DFT results

## In_Cu at the (211) twin boundary in θ-CuAl₂, Cu substitutional site, 3.1 Å off the boundary plane, 1 solute/0.74 nm²
r²SCAN results
remark: not checked against measurements; a lower, rearranged form isn't counted
ΔE_seg from a substitutional site in bulk CuAl₂ (negative = attractive): 0.40 eV